First-principles data

CoAuAgSn2 in P3m1
functional: hybrid DFT (HSE06)
computed energy band gap: 0.00 eV

La2Pd6Zn in P-3m1, trigonal
functional: DFT-PBEsol
incompressibility: 123 GPa

Cd3ZnSe2Te2 in R3m
functional: hybrid DFT (HSE06)
computed widest band gap in the vicinity of the Fermi level: 1.094 eV
computed ε(lowest unoccupied) − ε(highest occupied): 1.094 eV

Ru7B3 in P63mc, P substituting for B, 1 in 12
functional: DFT-PBEsol
density of states within about 0.4 eV of the Fermi energy: 0.879 states/eV per atom

Cs2BaThS4 in P2/m, monoclinic, neutral Cs monovacancy (site 1 of 2), 32-site supercell
functional: DFT (r2SCAN)
average outward displacement of the defect's nearest neighbors: 0.059 Å
maximum host-atom displacement Δr_max: 0.185 Å

zinc-blende GaP in F-43m, Cl substituting for P, 1 in 16
functional: DFT (LDA)
computed widest band gap in the vicinity of the Fermi level: 1.096 eV
computed ε(lowest unoccupied) − ε(highest occupied): 0.000 eV
expt.: GaP (F-43m): band gap 2.24 eV (p-type)

InCoTiS3 in P21/m
functional: hybrid DFT (HSE06)
highest spin magnetic moment among all atomic sites: 2.046 Bohr magnetons

TiNbMo4Ru2 in R-3m, (10-10) surface, 5.1 Å film
functional: DFT-PBEsol
computed energy band gap: 0.00 eV

Zr2AgIn(110) surface in P4/mmm, tetragonal, 4.4-Å-thick slab
functional: HISS
density of states within about 0.2 eV of the Fermi energy: 0.888 states/eV per atom

SrRuGe3 in I4mm, (100) surface, 8.9 Å film
functional: DFT (r2SCAN)
γ_surf: 0.94 J/m2

Ni5In3Sn2 in Cmcm, orthorhombic
functional: hybrid DFT (HSE06)
computed energy band gap: 0.00 eV

CaYAuGe(110) surface in F-43m, cubic, 10.1-Å-thick slab
functional: DFT (r2SCAN)
avg. NN distance rNN: 2.971 Å
slab thickness between the outermost nuclei: 8.113 Å
smallest interatomic separation: 2.918 Å

CoO2, substitutional Ni on the Co site in a sheet, 1/12 substitution
functional: hybrid DFT (HSE06)
total magnetic moment per cell: 11 Bohr magnetons
highest spin magnetic moment among all atomic sites: 1.087 Bohr magnetons

Fr3TeSe in P3, trigonal, substitutional Sb on the Se site, 1/6 substitution
functional: hybrid DFT (HSE06)
remark: doubtful
computed widest band gap in the vicinity of the Fermi level: 0.851 eV

MgZn3SSe3 in P3m1, (11-20) surface, 9.9 Å film
functional: hybrid DFT (HSE06)
avg. NN distance rNN: 2.398 Å
slab thickness between the outermost nuclei: 8.739 Å
smallest interatomic separation: 2.249 Å

Ni2AgCuIn8 in P422, tetragonal, substitutional Fe on the Ni site (site 2 of 2), 1/4 substitution
functional: DFT (r2SCAN)
unit cell dimension a: 6.687 Å
cell length c: 5.305 Å
mean dopant–neighbour distance over the 10 closest atoms: 2.750 Å
relative change in volume per atom: 0.727 %

MgRuGa, (110) film, about 14 Å thick, with Al for the outermost Ga
functional: optB88-vdW
work function Φ: 4.08 eV

AlInO2 in I4mm
functional: BLYP
volume: 16.3 Å³/atom

ScAl2Si in I-4m2, tetragonal
functional: DFT-PBEsol
incompressibility: 97 GPa

WPtAl in I-4m2, tetragonal
functional: WC
density of states within about 0.4 eV of the Fermi energy: 0.483 states/eV per atom

Ti3MoN2 in C2/m, monoclinic
functional: rev-vdW-DF2
computed energy band gap: 0.00 eV

V2CGe in R3m, rhombohedral, neutral vanadium monovacancy (site 1 of 2), 28-site supercell
functional: DFT-PBEsol
density of states within about 0.4 eV of the Fermi energy: 0.576 states/eV per atom

Ga3AlAs4(11-20) surface in P3m1, trigonal, 10.0-Å-thick slab
functional: DFT (r2SCAN)
computed min. direct gap: 1.778 eV
expt.: Ga0.75Al0.25As (alloy, F-43m): band gap 1.81 eV (film, 300 K, direct, reflectivity)

Ni7Si in Fm-3m, cubic
functional: PBEsol+DMFT
maximum dynamically screened moment of a d shell in the paramagnetic state: 0.259 Bohr magnetons
largest instantaneous d-electron local moment: 1.044 Bohr magnetons